Computed values

Crystal	Symmetry	Method	Energy of formation [eV per atom]
MgAlH$_{5}$	C222$_{1}$	r2SCAN meta-GGA	-0.14